DFT results

Task: estimate the LAK result for trigonal Sc₆O₆SeS₂ (P3̄1m) (remark: doubtful: it includes the strain energy of another functional's geometry).
Answer: formation enthalpy -3.29 eV per atom

Q: What does r2SCAN+D3(BJ) give for trigonal GeGaBiSe (P3m1)?
A: The formation enthalpy is -0.21 eV per atom.